Computed values

- gas-phase dissociative ionization e⁻ + ZrEtCl3 → ZrEtCl2⁺ + Cl + 2 e⁻: B2GP-PLYP-D3(BJ)//ωB97X-D3(BJ) (remark: not checked against measurements) reaction threshold energy from thermochemistry at 0 K 11.88 eV
- polar orthorhombic (Pca21) HfO2 with uncompensated vacancies on 3.12% of the O sites, (001) film at 0% biaxial strain, Hf32O62 cell, uniform polarization reversal with the polar and spacer layers swapping roles: r2SCAN+rVV10 volume per cation site (TS) 33.09 Å^3, computed VBM–CBM gap (at the transition state) 1.73 eV
- bare Ru(0001), reaction [C4H10O3P]H* + MoO2Cl2 → [C4H10O3P]MoOCl2(OH)* at a full inhibitor layer of butylphosphonic acid (bound by BuPO3H2 → PC4H10O3* + ½ H2; 5.7 per nm²), 1.57 nm² cell: optB88-vdW//r2SCAN+rVV10 (remark: not checked against measurements; an inhibitor lifts off the surface, over an unknown barrier; an unconfirmed saddle; its electronic state is in doubt; the adsorbed precursor is ionized, so this holds only at about one per cell; the reference layer relaxed to a lower form) ΔE‡ (from the adsorbed state) 1.24 eV
- the aqueous cleavage of the Si-N bond of Si(NH2)2F-NH2 (a cluster model of silicon nitride) by acid hydrolysis with H3O⁺, 3 further explicit waters, etchant at 1 mol/L, associative path: ωB97M-V/SMD//B3LYP-D4 (remark: this method missed its lab check; ωB97M-V's Si-N barriers are far below those from measured etch rates) gas-phase electronic contribution to ΔG‡ at 25 °C 39.6 kJ/mol, solvation part of ΔG_act (continuum model, T = 25 °C) 7.0 kJ/mol, ZPE part of the Gibbs barrier (25 °C) -9.9 kJ/mol, thermal enthalpy contribution to the Gibbs free energy of activation at 25 °C -6.3 kJ/mol, −TΔS contribution to ΔG‡ at 25 °C 13.1 kJ/mol
- Si(100)-(2×1), with one NH2 and one H on each dimer, and every NH2 on the same side of the row, recoil ejection of H from the surface, outermost H coordinated to 1 N of the surface, kicked straight out along the normal, lateral cell area 1.18 nm², 0 K: PBEsol on r2SCAN geometries (remark: the same calculation in r2SCAN missed its lab check on differences between elements' cohesive energies) ΔE for removal of neutral H to infinity (all atoms frozen) 4.79 eV
- CsCl-type OsAl(110) surface with an annealed, randomly deposited O coverage of 15.7 nm⁻², 2-sample average, 102 Å² lateral cell: PBEsol + Boltzmann transport (remark: the same calculation in r2SCAN missed its lab check on pure metals; the bare face reconstructs in this cell) degree of diffuse electron scattering, 1 - p (0 when purely specular) 0.735, current-direction-averaged slope of film resistivity versus inverse thickness per surface, thick-film limit 7.97 μΩ cm nm, resistivity size-effect coefficient per surface, Δρ × t, thick-film limit, transport along [001] 3.89 μΩ cm nm, resistivity size-effect coefficient per surface, Δρ × t, thick-film limit, transport along [1-10] 12.08 μΩ cm nm
- gaseous Hf(MeCp)(NMe2)2⁻, singlet, anion of: bis(dimethylamido)(methylcyclopentadienyl)hafnium: r2SCAN-D4//ωB97X-D3(BJ) (remark: more diffuse functions might bind the anion more) ΔE_elec(triplet − singlet) 0.25 eV
- gas-phase dissociation AlCpCl → AlCp + Cl: B2GP-PLYP-D3(BJ)//ωB97X-D3(BJ) (remark: not checked against measurements) dissociation energy at 0 K 2.74 eV
- amorphous In-Ga-Zn oxide (In:Ga:Zn = 1:1:2), O atom (bonded to 1 In, 1 Ga and 1 Zn; 3.30 Å from the defect) at an O vacancy holding one H (charge -1; as H on metal; the missing O was bonded to 1 In, 1 Ga and 2 Zn; nearest metals Zn at 2.1 Å, In at 2.3 Å, Zn at 2.3 Å, Ga at 2.5 Å and Ga at 3.4 Å): LAK on r2SCAN geometries (remark: such values missed their lab check; a learned potential made the glass; metals trap two of the electrons, and in HSE06 such forms are almost never as stable as charge +1; includes a lasting rearrangement of the glass) ¹⁷O C_Q -2.96 MHz
- dried a-SiO2 slab with a free OH coverage of 1.4 nm⁻² and strained Si exposed at the surface, F atom (bonded to Si of the surface; F-surface Si 1.58 Å) of reacted NF3 (split into FNO (with O from the slab, with no bond to the surface) and 2 × F (on Si)), 0.69 nm⁻² coverage: PBEsol ΔSCF on r2SCAN+rVV10 geometries (remark: its lab check passed, but had no case like this; one small patch, and a learned potential made the glass; the surface is metastable, as it has a lower form; other products may be lower) F 1s XPS peak position on a binding-energy scale zeroed at the adsorbate-free surface's vacuum level and calibrated with one measured line 692.47 eV
- the gas-phase dissociative ionization e⁻ + WO2(OH)(OtBu) → WO(OH)(OtBu)⁺ + O + 2 e⁻: B2GP-PLYP-D3(BJ)//ωB97X-D3(BJ) (remark: not checked against measurements) reaction threshold energy from thermochemistry at 0 K 14.31 eV
- gaseous TaCl2, name: tantalum dichloride: CCSD(T)//ωB97X-D3(BJ) (remark: not checked against measurements; a ground state's spin is unsure) vertical IP 8.09 eV, ionization energy (adiabatic) 7.82 eV, EA_v 1.59 eV, adiabatic electron affinity E_ea 1.62 eV, vertical detachment energy (VDE) of the anion 1.66 eV